Formula	System	Theory	Remark	E_ads of the unreacted molecule (negative = bound) [eV]	E(product) − E(separated reactants) [eV]
otherwise H-terminated Si(110)	reaction Ge2H6(g) → GeH3* + GeH3* (dissociative adsorption) at two top atoms that face each other across a trough (bare Si and bare Si), 1.25 nm² slab cell	HSE06-D3(BJ)//r²SCAN+rVV10	not checked against measurements	-0.53	-2.61